## Al4Ni2HfLa (Amm2, no. 38)
r2SCAN meta-GGA results
ε_2^inter(0.5 eV): 38
ε_2^inter(0.75 eV): 33
ε_2^inter(1 eV): 33
ε_2^inter(1.25 eV): 35
ε_2^inter(1.5 eV): 30
ε_2^inter(2 eV): 23

## CuNb2P (P2_1/m, no. 11)
r2SCAN meta-GGA results
ε_2^inter(0.5 eV): 75
ε_2^inter(0.75 eV): 50
ε_2^inter(1 eV): 37
ε_2^inter(1.25 eV): 31
ε_2^inter(1.5 eV): 27
ε_2^inter(2 eV): 23

## Sn2CuIr (P-3m1, no. 164)
r2SCAN meta-GGA results
ε_2^inter(3 eV): 11
ε_2^inter(5 eV): 8.7

## YNbSi (I4/mmm)
r2SCAN meta-GGA results
ε_2^inter(0.5 eV): 58
ε_2^inter(0.75 eV): 45
ε_2^inter(1 eV): 25
ε_2^inter(1.25 eV): 23
ε_2^inter(1.5 eV): 19
ε_2^inter(2 eV): 17

## Zn4ScY3 (R-3m, no. 166)
r2SCAN meta-GGA results
ε_2^inter(3 eV): 14
ε_2^inter(5 eV): 5.5

## Pd6Ca2Ge (C2/m, no. 12)
r2SCAN meta-GGA results
ε_2^inter(0.5 eV): 71
ε_2^inter(0.75 eV): 60
ε_2^inter(1 eV): 38
ε_2^inter(1.25 eV): 31
ε_2^inter(1.5 eV): 23
ε_2^inter(2 eV): 16

## Zn2Ni3 (R-3m, no. 166)
r2SCAN meta-GGA results
ε_2^inter(0.5 eV): 68
ε_2^inter(0.75 eV): 38
ε_2^inter(1 eV): 25
ε_2^inter(1.25 eV): 21
ε_2^inter(1.5 eV): 20
ε_2^inter(2 eV): 15

## SnAu2Pd3 (Cmmm, no. 65)
r2SCAN meta-GGA results
ε_2^inter(3 eV): 9.5
ε_2^inter(5 eV): 6.2

## Zr2Pd9Ge (P4/mmm)
r2SCAN meta-GGA results
ε_2^inter(0.5 eV): 8.4
ε_2^inter(0.75 eV): 33
ε_2^inter(1 eV): 41
ε_2^inter(1.25 eV): 33
ε_2^inter(1.5 eV): 37
ε_2^inter(2 eV): 33

## Ag4SrAs2 (R-3m, no. 166)
r2SCAN meta-GGA results
ε_2^inter(0.5 eV): 9.3
ε_2^inter(0.75 eV): 7.6
ε_2^inter(1 eV): 5.3
ε_2^inter(1.25 eV): 5.6
ε_2^inter(1.5 eV): 8.5
ε_2^inter(2 eV): 21

## Ni3P (Pnma)
r2SCAN meta-GGA results
ε_2^inter(3 eV): 11
ε_2^inter(5 eV): 6.4

## CrWB (Pnma, no. 62)
r2SCAN meta-GGA results
ε_2^inter(3 eV): 18
ε_2^inter(5 eV): 14